First-principles data

La3IrO6 (Ia-3, #206); DFT-HSE06; V/N: 16.1 Å³/atom